Computed values

TaNbC2 (P-6m2) was studied in HISS (remark: doubtful), where its electronic DOS in a window of about ±0.4 eV centered on the Fermi energy equals 0.302 states/eV per atom.
Within DFT-HSE06, BaCaLa (P4/nmm) is found to have an electronic DOS in a window of about ±0.4 eV centered on the Fermi energy of 1.168 states/eV per atom.
rhombohedral Ni2Ru6Sc3Y (R3m, no. 160) was studied in DFT-r2SCAN, where its electronic DOS in a window of about ±0.4 eV centered on the Fermi energy equals 0.786 states/eV per atom and its alloy formation enthalpy from the R-3m parent compounds Sc2Ru3Ni and Y2Ru3Ni equals 6.444 meV atom⁻¹.
Ti2IrSi2 (P4/mbm) was studied in GAM, where its electronic DOS in a window of about ±0.4 eV centered on the Fermi energy equals 0.554 states/eV per atom.